First-principles data

crystal	space group	case	method	remark	result
TiMo6Al	C2/m	neutral Mo vacancy (next to 1 Al, 10 Mo and 3 Ti), 24-atom cell	r2SCAN+D3(BJ)-ATM	-	near-Fermi-level density of states (DOS, window half-width ≈ 0.4 eV) 0.804 states/eV per atom
In1 Nb1 Ti2	Fm-3m, no. 225	Pb on the In site, 1 in 8	hybrid DFT (HSE06)	-	near-Fermi-level density of states (DOS, window half-width ≈ 0.4 eV) 0.698 states/eV per atom
C6 Ta5 Zr1	P2/m, no. 10	neutral missing C atom (site 3 of 4), 24-atom cell	MVS	-	near-Fermi-level density of states (DOS, window half-width ≈ 0.4 eV) 0.308 states/eV per atom
Mo13 W3	Amm2, no. 38	-	DFT-LDA	-	near-Fermi-level density of states (DOS, window half-width ≈ 0.4 eV) 0.662 states/eV per atom
Ca1 Ir1 O8 Ti2	Cmmm, no. 65	neutral missing O atom (next to 2 Ti), 24-atom cell	rev-vdW-DF2	-	near-Fermi-level density of states (DOS, window half-width ≈ 0.4 eV) 0.416 states/eV per atom
rocksalt VN	Fm-3m, no. 225	-	DFT (r2SCAN)	-	near-Fermi-level density of states (DOS, window half-width ≈ 0.4 eV) 0.819 states/eV per atom
O1 Si10 Sr10	C2/m, no. 12	Ba on the Sr site (14-fold site), 1 in 20	DFT (r2SCAN)	-	near-Fermi-level density of states (DOS, window half-width ≈ 0.4 eV) 0.283 states/eV per atom
In5AlN3As3	P31m	-	hybrid DFT (HSE06)	-	near-Fermi-level density of states (DOS, window half-width ≈ 0.4 eV) 0.131 states/eV per atom
Mo1 S8 Ta1 W2	Cm, no. 8	neutral Mo on the W site (site 2 of 2), 24-atom cell	GFN1-xTB (tight binding)	-	near-Fermi-level density of states (DOS, window half-width ≈ 0.4 eV) 0.319 states/eV per atom
Ti4Cu3Al	P4mm	-	hybrid DFT (HSE06)	-	near-Fermi-level density of states (DOS, window half-width ≈ 0.4 eV) 0.341 states/eV per atom
Cd4 Mg1 Y2	C2/m, no. 12	-	DFT (PBEsol)	-	near-Fermi-level density of states (DOS, window half-width ≈ 0.4 eV) 0.651 states/eV per atom; G_VRH 23.29 GPa; aggregate Young's modulus Y (VRH) 62.10 GPa; maximum zone-centre vibrational frequency of the computational cell 269.2 cm⁻¹; Hill-averaged Poisson ratio 0.333; longitudinal sound speed in the polycrystalline material 3.753 km s⁻¹
Ag9 Ga2 Sn1	P4/mmm, no. 123	neutral missing Ga atom, 24-atom cell	DFT (PBEsol)	doubtful	near-Fermi-level density of states (DOS, window half-width ≈ 0.4 eV) 0.326 states/eV per atom
Au1 Ga6 Ru5	Immm, no. 71	-	r2SCAN+SOC	-	near-Fermi-level density of states (DOS, window half-width ≈ 0.4 eV) 0.418 states/eV per atom
C6 Ca1	P63/mmc, no. 194	neutral missing C atom, 42-atom cell	SCAN+rVV10	-	near-Fermi-level density of states (DOS, window half-width ≈ 0.4 eV) 0.199 states/eV per atom
H6 K2 Ni1 Pd1	P-3m1, no. 164	neutral Ni self-interstitial, 30-atom cell	hybrid DFT (HSE06)	-	near-Fermi-level density of states (DOS, window half-width ≈ 0.4 eV) 0.089 states/eV per atom
Ba8 Cu1 Pd3	R-3m, no. 166	Pt on the Pd site, 1 in 6	BLYP	-	near-Fermi-level density of states (DOS, window half-width ≈ 0.4 eV) 0.580 states/eV per atom
Ba2IrO4	I4/mmm	-	WC+SOC	-	near-Fermi-level density of states (DOS, window half-width ≈ 0.4 eV) 0.403 states/eV per atom
N7 Ti3 Zr4	P-1, no. 2	-	MS2	-	near-Fermi-level density of states (DOS, window half-width ≈ 0.4 eV) 0.377 states/eV per atom
Mo3 Se4 Ta1 Te4	Cm, no. 8	neutral missing Mo atom (site 1 of 3), 24-atom cell	rVV10	-	near-Fermi-level density of states (DOS, window half-width ≈ 0.4 eV) 0.562 states/eV per atom
Pd3 S2 Sn2	I213, no. 199	Te on the S site, 1 in 8	DFT (r2SCAN)	-	near-Fermi-level density of states (DOS, window half-width ≈ 0.4 eV) 0.315 states/eV per atom
Al2 La3 O7	I4/mmm, no. 139	-	hybrid DFT (HSE06)	-	near-Fermi-level density of states (DOS, window half-width ≈ 0.4 eV) 0.136 states/eV per atom
Al1 Ga3 Ni3 Pd1	R3, no. 146	-	DFT (PBEsol)	-	near-Fermi-level density of states (DOS, window half-width ≈ 0.4 eV) 0.361 states/eV per atom
Y2Cu4GaAl3	P-4m2	neutral Ga-on-Y antisite, 30-atom cell	hybrid DFT (HSE06)	-	near-Fermi-level density of states (DOS, window half-width ≈ 0.4 eV) 0.352 states/eV per atom
Mo1 Re1 S8 V2	Pmm2, no. 25	neutral interstitial O, 24-atom cell	DFT (r2SCAN)	-	near-Fermi-level density of states (DOS, window half-width ≈ 0.4 eV) 0.310 states/eV per atom
In9 La1 Y2	P4/mmm, no. 123	Ta on the Y site, 1 in 4	hybrid DFT (HSE06)	-	near-Fermi-level density of states (DOS, window half-width ≈ 0.4 eV) 0.391 states/eV per atom
Ca2PtSi	R3m	Ir substituting for Pt, 1 in 7	BEEF-vdW	-	near-Fermi-level density of states (DOS, window half-width ≈ 0.4 eV) 0.700 states/eV per atom
Mo2Ir5Pt	Amm2	-	r2SCAN+SOC	-	near-Fermi-level density of states (DOS, window half-width ≈ 0.4 eV) 0.726 states/eV per atom
As3 Ca2 Mg5 N2	I4/mmm, no. 139	Si on the As site (12-fold site), 1 in 12	hybrid DFT (HSE06)	-	near-Fermi-level density of states (DOS, window half-width ≈ 0.4 eV) 0.302 states/eV per atom
C3 Hf1 Ta1 V1	P3m1, no. 156	neutral missing Hf atom, 24-atom cell	DFT (PBEsol)	-	near-Fermi-level density of states (DOS, window half-width ≈ 0.4 eV) 0.349 states/eV per atom
Ca3 Cu8 Ga3	P-1, no. 2	Y on the Ca site (15-fold site), 1 in 6	hybrid DFT (HSE06)	-	near-Fermi-level density of states (DOS, window half-width ≈ 0.4 eV) 0.349 states/eV per atom
B3 Ru7	P63mc, no. 186	Cd on the Ru site (site 1 of 3), 1 in 28	r2SCAN+SOC	-	near-Fermi-level density of states (DOS, window half-width ≈ 0.4 eV) 0.809 states/eV per atom
C1 Ge3 Sn2	Cm, no. 8	Al on the Ge site (next to 1 Ge and 3 Sn), 1 in 18	DFT (r2SCAN)	-	near-Fermi-level density of states (DOS, window half-width ≈ 0.4 eV) 0.090 states/eV per atom